First-principles data

Task: estimate the r2SCAN result for a freestanding 1.17-nm-thick (10-10)-oriented thin film of Ru in P63/mmc, #194 (10 atomic layers, both faces Ru-terminated and cut 0.78 Å above the next layer, with 8.7 H atoms/nm² adsorbed in an ordered layer on the top face, 300 K, current along [1-210], by projection on atomic spheres) (remark: magnetic here, unlike the bulk, perhaps spuriously; functionals differ widely on its moments).
Answer: ballistic conductance projected onto the H adsorbate, normalized to the total 0.2 %, proportion of the total ballistic conductance G_bal in atomic plane 1, counting from the top 13.9 %, proportion of the total ballistic conductance G_bal in atomic plane 2, counting from the top 12.1 %, proportion of the total ballistic conductance G_bal in atomic plane 3, counting from the top 9.3 %, proportion of the total ballistic conductance G_bal in atomic plane 4, counting from the top 7.5 % and proportion of the total ballistic conductance G_bal in atomic plane 5, counting from the top 8.7 %

Q: What does r2SCAN give for a freestanding 1.12-nm-thick (110)-oriented thin film of W in Im-3m, #229 (5 atomic layers, with 7 F atoms/nm² adsorbed in an ordered layer on the top face, 300 K, current along [1-1-1], by projection on atomic spheres)?
A: The ballistic conductance projected onto the F adsorbate, normalized to the total is 1.9 %, the proportion of the total ballistic conductance G_bal in atomic plane 1, counting from the top is 27.2 %, the proportion of the total ballistic conductance G_bal in atomic plane 2, counting from the top is 14.1 %, the proportion of the total ballistic conductance G_bal in atomic plane 3, counting from the top is 13.8 %, the proportion of the total ballistic conductance G_bal in atomic plane 4, counting from the top is 13.5 % and the proportion of the total ballistic conductance G_bal in atomic plane 5, counting from the top is 29.5 %.

Task: estimate the r2SCAN result for a freestanding 2.29-nm-thick (100)-oriented thin film of ZrN in Fm-3m, #225 (10 atomic layers, 300 K, current along [011], by projection on atomic spheres).
Answer: fraction of the ballistic conductance carried by layer 1 from the top (Zr/N) 9.3 %, fraction of the ballistic conductance carried by layer 2 from the top (Zr/N) 11.0 %, fraction of the ballistic conductance carried by layer 3 from the top (Zr/N) 9.7 %, fraction of the ballistic conductance carried by layer 4 from the top (Zr/N) 10.2 % and fraction of the ballistic conductance carried by layer 5 from the top (Zr/N) 9.8 %

Q: What does r2SCAN give for an unsupported Ø 2.05 nm nanowire with [100] axial orientation, made of TaP in I41md, #109 (70 atoms per repeat, as Ta35P35, 300 K, current along the wire, by projection on atomic spheres) (remark: partly reconstructed from the ideal cut; magnetic here, unlike the bulk, perhaps spuriously; another spin state competes; the k-mesh may miscount a channel)?
A: The proportion of the total ballistic conductance G_bal on atoms with reduced coordination is 59.0 %.